First-principles data

amorphous HfAl2O5, Al vacancy, mean over sites by HSE06 (remark: this method failed its lab check; a learned potential made the glass) -> effective correlation energy U for charge state -2 -0.15 eV
glassy AlMgO (atomic ratio Al:Mg:O = 28.6:14.3:57.1), substitutional N on the O site, site average by HSE06 (remark: this method failed its lab check; a learned potential made the glass) -> effective correlation energy U for charge state 0 0.34 eV